Simulation summary

| Crystal | Symmetry | Method | Calculated energy band gap [eV] |
|---|---|---|---|
| orthorhombic In₂Au₄BiSb | Pmm2 | r2SCAN | 0.00 |